Compound, Space group, Case, Theory, Remark, Result
In6GaNAs6, Cm, "neutral In vacancy (site 5 of 6), 42-atom cell", DFT-r2SCAN, doubtful, net spin moment of the cell 0.375 μB; largest spin moment on one atom 0.100 μB
(100)-oriented ordered Mg0.5Zn0.5O surface, No. 129, 7.5 Å thick film, DFT-r2SCAN, -, ionization potential 4.6 eV
Pd6InBi2, P-62m, "(10-10) surface, 19.5 Å film", HSE12s, doubtful: it includes the strain energy of another functional's geometry, surface energy 1.0 J/m2
(10-10)-oriented TaCaN2 surface, No. 166, 9.1 Å thick film, DFT-HSE06, -, work function 3.9 eV
Y2NiN2, I4/mmm, -, DFT-PBEsol, -, lowest optical phonon at the zone centre (negative if imaginary) 155.4 cm⁻¹
Sn2Zr3Sc, No. 115, "neutral zirconium vacancy (8-fold site), 24-atom supercell, referenced to the pure elements", DFT (LDA), doubtful: it includes the strain energy of another functional's geometry, formation energy 1.6 eV
(10-10)-oriented PbCa2Br6 surface, No. 162, 12.6 Å thick film, DFT-HSE06, -, calculated band gap 4.6 eV
Ti4AgGa3, P4/mmm, -, SCAN+rVV10, doubtful: the cell may not be fully relaxed, volume 16 Å³/atom
ZnCs2SbH, No. 11, -, DFT-r2SCAN, -, formation energy -0.5 eV/atom
(100)-oriented Sn5AuSb4 surface, No. 139, 4.2 Å thick film, DFT-r2SCAN, -, calculated band gap 0.0 eV
Ga5NP4, No. 82, -, TASK, -, electron effective mass 0.16 m_e
Mo2W3NbC3, No. 156, "vanadium replacing niobium, substitution level 1/4", DFT (LDA), doubtful: it includes the strain energy of another functional's geometry, substitution energy 0.0 eV